compound  case  functional  remark  −k_B d ln k_des/d(1/T) of the gaseous product at 250 °C [eV]  250 °C desorption rate constant of the gaseous product, as log10(k/s⁻¹)
amorphous SiO2 surface with an OH density of 4.1 nm⁻²  reaction OH* + nPrCOOH → C4H7O2* + H2O (nPrCOOH = butanoic acid), cell footprint 1.45 nm², gas pressure set to 10 Pa  transition-state theory on optB88-vdW//r2SCAN+rVV10  not checked against measurements; one patch of a glass that a learned potential made; the slab has a lower form  0.57  10.1